{"compound": "alpha-quartz SiO2", "space_group": "P3221", "system": "C on Si's site next to a vacancy of O, charge +2, atom: O with 3 Si at 1.77 to 1.81 Å, 1.8 Å from the defect", "method": "r²SCAN", "ground-state Bader charge of O [e]": -1.65, "change in O Bader charge relative to the perfect crystal [e]": -0.03}